Simulation summary

Compound	Symmetry	Method	Remark	Energy of mixing from CdZn4Te5 and CdMg4Te5 in the Cm structure [meV/atom]
CdMg₃ZnTe₅	Pm	LDA	doubtful: it includes the strain energy of another functional's geometry	9.750